Calculated properties

Compound & Space group & Case & Functional & Remark & Isotropic ⁵¹V hyperfine coupling constant [MHz] & Vanadium-51 axial hyperfine parameter b (with A∥ = a + 2b) [MHz] \\
\hline
hexagonal lanthanum oxide & P$\bar{3}$m1, trigonal & vanadium replacing La, charge +1, spin 1/2, about Cs symmetry, nucleus: V with 4 O at 1.77 to 1.86 Å, part of the defect and with the most spin & PBEsol on HSE06 geometries & transition-metal guests' couplings missed their lab check; the orbital term is left out, and may be large & -95.3 & -95.6 \\